At the r²SCAN level, MgFeZn (Imma, no. 74) shows a magnetic moment per atom of 0.00 μB per atom. At the r2SCAN+U level, SrCuSi4O10 (P4/ncc) shows a magnetic moment per atom of 0.06 μB per atom. At the r²SCAN level, Ti₆MoSb₂ (P-62m, no. 189) shows a magnetic moment per atom of 0.00 μB per atom. According to r2SCAN+U+rVV10, Cs₃Cr₂I₉ (P6₃/mmc, no. 194) has a magnetic moment per atom of 0.00 μB per atom. According to r2SCAN+U, YbMn(PO₄)₂ (P-1, no. 2) has a magnetic moment per atom of 0.00 μB per atom. At the r2SCAN+rVV10 level, Rb3SnCl6 (P21/c) shows a magnetic moment per atom of 0.00 μB per atom. At the r2SCAN+rVV10 level, UBr₄F (I4/m, no. 87) shows a magnetic moment per atom of 0.00 μB per atom. According to r2SCAN+U, NiMnTi₂O₆ (R3, no. 146) has a magnetic moment per atom of 0.00 μB per atom. At the r2SCAN+rVV10 level, K₂PaTiTe₄ (P2/m, no. 10) shows a magnetic moment per atom of 0.00 μB per atom. At the r²SCAN level, Rb₄Pa₃NpO₁₂ (Im-3m, no. 229) shows a magnetic moment per atom of 0.00 μB per atom. According to r²SCAN, Ag₆ZnF₁₂ (R-3, no. 148) has a magnetic moment per atom of 0.21 μB per atom. At the r2SCAN+U+rVV10 level, Cs₂FeBr₄ (P-1, no. 2) shows a magnetic moment per atom of 0.00 μB per atom. At the r²SCAN level, La₅Co₄ (C2/m, no. 12) shows a magnetic moment per atom of 0.00 μB per atom. At the r²SCAN level, Li₂NpPuF₈ (I-4, no. 82) shows a magnetic moment per atom of 0.08 μB per atom. According to r²SCAN, MnIr₃ (I4/mmm, no. 139) has a magnetic moment per atom of 0.00 μB per atom. At the r²SCAN level, Ti₁₁CuP₈ (Pbam, no. 55) shows a magnetic moment per atom of 0.00 μB per atom.